Mo(321) with adsorbed P2 / optB88-vdW//rev-vdW-DF2 (remark: the same calculation in rev-vdW-DF2 missed its lab check; some starts fell apart, so it may be short-lived) / formation energy (against PH3(g) and H2(g)) -3.67 eV
gas-phase dissociative electron attachment e⁻ + SiMe2(NH2) → SiMe2 + NH2⁻ / B2GP-PLYP-D3(BJ)//ωB97X-D3(BJ) (remark: not checked against measurements) / thermochemical threshold energy at 0 K 2.83 eV
low quartz (SiO2), F_O–Hf_Si, charge +1, C1 symmetry, local vibrational mode: the only one found about its light atoms, mainly a stretch of Si-F, in a phonon gap / DFT (r2SCAN) (remark: its lab check passed, but had no case like this; further local modes may be missing) / harmonic wavenumber 933 cm-1 / harmonic wavenumber (³⁰Si in place of ²⁸Si at a Si 1.58 Å from the defect's F) 919 cm-1
InGaZnO4 in the amorphous phase, Ga atom (bonded to 4 O at 1.83 to 1.89 Å), defect-free, quenched sample 3 / HSE06 on r²SCAN geometries (remark: such values missed their lab check; a learned potential made the glass) / quadrupole coupling C_Q of ⁷¹Ga 18.9 MHz
gas-phase dissociative ionization e⁻ + HfCl(OMe) → HfCl + OCH3⁺ (rearranged) + 2 e⁻ / B2GP-PLYP-D3(BJ)//ωB97X-D3(BJ) (remark: not checked against measurements; the spin-orbit correction may lower a closed shell slightly too much; spin-contaminated) / thermochemical threshold energy at 0 K 12.68 eV
2H-MoS2 (P63/mmc), C on S's site next to Ti on Mo's site, 2H polytype, at the measured lattice, charge -1, Cs symmetry, local vibrational mode: the 2nd highest of 3 / DFT (r2SCAN) / share of the mode's kinetic energy (on the defect's C) 0.89 / share of the mode's kinetic energy (on a Mo 2.01 Å from the defect's C) 0.06 / share of the mode's kinetic energy (on a Mo 2.00 Å from the defect's C) 0.03 / angle of the motion from the c axis (for the defect's C) 86 degrees
gas-phase reaction Si(CH3)3(OCH3) + HOSiH2OSiH2OH → Si(CH3)3(OSiH2OSiH2OH) + CH3OH, second reactant: a molecular model of a pair of neighbouring silanols; surface modeled: silica / PW6B95-D3(BJ)//ωB97X-D3(BJ) (remark: not checked against measurements) / reaction enthalpy at 298 K -25.8 kJ/mol
interstitial oxygen at the (112)/[1-10] symmetric tilt boundary in MoSi2 (C11b structure), one solute atom per 0.82 nm² / RPBE (remark: not checked against measurements) / Rice-Wang change in the work of separation per solute atom (negative if embrittling) (solute at its most stable site on either fracture surface) -2.89 eV
antipolar orthorhombic (Pbca) ZrO2 with La on 12.5% of the cation sites and compensating vacancies on 3.12% of the O sites, with the dopants clustered on neighbouring sites, stress-free, Zr28La4O62 cell / DFT (PBEsol) (remark: not checked against measurements; the polar phase is strongly distorted) / energy relative to the polar Pca21 phase -11.1 meV per formula unit
the gas-phase reaction Al(CH3CH(CH2)CH3)2(hfac) → Al(CH3CH(CH2)CH3)(hfac) + CH3CH(CH2)CH3, hfac: hexafluoroacetylacetonate / a collision-limit estimate on ωB97M(2)//PBE0-D3(BJ) with Lindemann falloff (remark: not checked against measurements) / log10 of an upper bound on the rate constant in s⁻¹ (300 °C, in 100 Pa of N2) -1.4
dissociative electron attachment to gas-phase BH2(OH2) yielding H⁻ and BH(OH2) / r²SCAN-D4//ωB97X-D3(BJ) (remark: not checked against measurements; a structure keeps a stray imaginary mode; the neutral has a lower form) / thermochemical threshold energy at 0 K 3.38 eV
an isolated pair of neutral Al and Ni atoms, lowest electronic state found, head-on collision, by centre-of-mass energy / scalar-relativistic ωB97M-V (remark: not checked against measurements) / distance of closest approach (at 1 eV) 1.641 Å / distance of closest approach (at 3 eV) 1.528 Å / distance of closest approach (at 10 eV) 1.330 Å / distance of closest approach (at 30 eV) 1.111 Å / distance of closest approach (at 100 eV) 0.875 Å / distance of closest approach (at 300 eV) 0.663 Å
gas-phase reaction WCl5(NMe3) → WCl5 + NMe3 / PBE0-D3(BJ) (remark: this method missed its lab check; spin-orbit coupling is treated only roughly) / bond dissociation enthalpy at 298 K 93.9 kJ/mol / reaction entropy at 298 K and 1 bar 171 J/(mol K)
cubic RhAl (Pm-3m), one F atom captured by the Al monovacancy, F next to 8 Rh and 6 Al / DFT (r2SCAN) (remark: rough, from a coarse k-mesh) / relaxation volume -1.9 Å³
Al0.67Sc0.33N (wurtzite, bulk), ordered alloy with zigzag chains of the rarer cation, at -1% biaxial strain in its (0001) plane / HSE06 on r²SCAN+rVV10 geometries (remark: not checked against measurements) / theoretical band gap 4.38 eV
self-trapped holes (peroxide, charge state +2) in amorphous In-Zn-O (In:Zn = 1:2), on atoms within a few Å of an O site at the top of the valence band, originally bonded to Zn at 1.91 Å, Zn at 2.00 Å, In at 2.11 Å, Zn at 2.40 Å / DFT (r2SCAN) (remark: a learned potential made the glass; not checked against measurements, and a related check on crystals missed; a single hole may be bound too weakly; one site in one model; the holes would rather be in the valence band) / effective correlation energy U 0.10 eV
the reaction SiSiSi* → Si2* + Si* on Rh(111) / harmonic transition-state theory on optB88-vdW//rev-vdW-DF2 (remark: the same calculation in rev-vdW-DF2 missed its lab check on barriers; an adsorbate's atoms are at most weakly bonded to each other) / log10 of the forward rate constant in s⁻¹ (200 °C) 11.6 / log10 of the forward rate constant in s⁻¹ (300 °C) 11.8 / log10 of the forward rate constant in s⁻¹ (400 °C) 11.9 / log10 of the backward rate constant in s⁻¹ (300 °C, per site at unit coverages) 10.7
interstitial O in a non-crystalline In-Ga-Zn mixed oxide (In:Ga:Zn = 2:1:2 by moles of metal), at a site where it rests at charge 0 as a peroxide ion, with O bonded to Ga at 1.98 Å, In at 2.24 Å, and O bonded to Zn at 1.95 Å, Zn at 1.99 Å / DFT (r2SCAN) (remark: a learned potential made the glass; not checked against measurements, and a related check on crystals missed; a single hole may be bound too weakly; one site in one model; a lower form of another sort isn't counted; the holes would rather be in the valence band) / effective correlation energy U -0.89 eV
an N vacancy near the interface of Si3N4 on the polar faces of GaN, 1.2 Å into the amorphous Si3N4 from interface 1, the Ga face, (0001), of GaN against Si3N4, total charge +2, reaction: H in the N vacancy → the vacancy + H on a nearby anion / HISS + transition-state theory with a kT/h prefactor (remark: one path at one site in one model; a higher saddle may be missing; more than one step, with one saddle converged; the products have a lower arrangement; not checked against measurements) / log10 of the zero-point-corrected reverse rate per second (at 125 °C) -17.0 / log10 of the zero-point-corrected reverse rate per second (at 400 °C) -4.5
Al2O3, O recoil, corundum structure, bonded to 4 Al, 190-atom cell at 0 K, kicked about 3° off [-1010], 48° from pointing at a bonded neighbour, on a line that passes 0.1 Å from the O atom 2.5 Å ahead, one trajectory after a recoil of 22.6 eV / PBEsol on r²SCAN geometries (remark: not checked against measurements) / potential energy over the perfect crystal's (at the trajectory's highest frame) 16.47 eV
ScAl7N8 (Cm), interstitial W, an ordered alloy / DFT (r2SCAN) (remark: the spin is unsure; a lower state may be missing) / local moment on the W atom (charge +5, in its PAW sphere) 0.62 μB / local moment on the W atom (charge +4, in its PAW sphere) 1.39 μB / local moment on the W atom (charge +3, in its PAW sphere) 2.15 μB / local moment on the W atom (charge +1, in its PAW sphere) 0.66 μB
orthorhombic NiSi (Pnma), S_Ni center / PBEsol + defect scattering theory (remark: not checked against measurements) / residual resistivity in the dilute limit (averaged over directions) 29.0 μΩ cm per at.%
*Ir(CH2CHCH2)(CO)3 + *H → *Ir(CO)3 + *CH3CHCH2 on the mixed Al/Ir-terminated IrAl(110) surface / optB88-vdW//rev-vdW-DF2 (remark: the same calculation in rev-vdW-DF2 missed its lab check; only an estimate, as no saddle converged) / activation barrier from the separately adsorbed reactants 0.71 eV
the gas-phase dissociation N2H → N2 + H, parent molecule: diazenyl radical / CCSD(T)//ωB97X-D3(BJ) (remark: not checked against measurements; the neutral has a lower form) / bond dissociation energy at 0 K -0.40 eV
zinc-blende InP (F-43m), Mg on In's site, charge -1, no free-carrier scattering, 1e20 defects/cm³ / r²SCAN + T-matrix and Boltzmann transport (remark: this method missed its lab check on dopants that give free carriers; the defect's scattering is probably a little low; the change in the bonds probably reaches beyond the atoms calculated) / lattice thermal conductivity at 300 K (free paths limited by boundaries to 20 nm) 3.95 W/(m K) / lattice thermal conductivity at 300 K (free paths limited by boundaries to 100 nm) 9.01 W/(m K) / lattice thermal conductivity at 300 K (free paths limited by boundaries to 1000 nm) 19.3 W/(m K)
bcc Ta, Mo_Ta center / DFT (PBEsol) (remark: this method missed its lab check) / isotropic principal value of the elastic dipole (positive if it expands the crystal) -3.4 eV
the gas-phase reaction GaEt3(NMe3) → GaEt3 + NMe3 / a collision-limit estimate on PBE0-D3(BJ) (remark: not checked against measurements) / log10 of an upper bound on the high-pressure rate constant in s⁻¹ (200 °C) 10.1 / log10 of an upper bound on the high-pressure rate constant in s⁻¹ (300 °C) 11.5 / log10 of an upper bound on the high-pressure rate constant in s⁻¹ (400 °C) 12.5
gaseous RuI2(CO)⁺, doublet, cation of: carbonyldiiodoruthenium / ωB97X-D3(BJ) (remark: a ground state's spin is unsure) / Ru-I distance (center to ligand) 2.436 Å / Ru-C distance 1.836 Å / C-Ru-I angle 93 degrees / I-Ru-I angle 104 degrees
gas-phase reaction CoCp(CO)2 + Si(NH2)4 → Co(NH2)(CO)2 + Si(NH2)3(cyclo[CHCHCHCHCH]), second reactant: a molecular model of an amino group; surface modeled: silicon nitride / transition-state theory with Eckart tunneling on PBE0-D3(BJ)//ωB97X-D3(BJ) (remark: not checked against measurements; another of the model's groups binds in the highest saddle, which may lie too low; needs a change of spin, so may be far slower) / log10 of the rate constant in cm³ molecule⁻¹ s⁻¹ (100 °C, triplet path, high-pressure limit) -36.1 / log10 of the rate constant in cm³ molecule⁻¹ s⁻¹ (200 °C, triplet path, high-pressure limit) -31.5 / log10 of the rate constant in cm³ molecule⁻¹ s⁻¹ (300 °C, triplet path, high-pressure limit) -28.7 / log10 of the rate constant in cm³ molecule⁻¹ s⁻¹ (400 °C, triplet path, high-pressure limit) -26.6
NF3 adsorbed on fluorinated wurtzite ZnO(10-10), with 11.9 F per nm², coverage 0.75 per nm², intact / rev-vdW-DF2//r²SCAN+rVV10 (remark: not checked against measurements; the surface is metastable, as it has a lower form; at best metastable, as a reacted form is lower in r2SCAN+rVV10) / adsorption energy (negative if bound) -0.15 eV
amorphous indium gallium zinc oxide with an atomic ratio of In:Ga:Zn = 1:1:2, O atom (bonded to 2 In and 1 Zn at 2.00 to 2.05 Å), defect-free, quenched sample 5 / LAK on r²SCAN geometries (remark: such values missed their lab check; a learned potential made the glass; the sign means little, as η is near 1) / quadrupole coupling C_Q of ¹⁷O 2.33 MHz
P6_3mc GaN, (0001) film at -1% biaxial strain, uniform polarization reversal through the layered hexagonal structure / DFT (r2SCAN) / spontaneous polarization (half the charge switched along c) 137.6 μC/cm²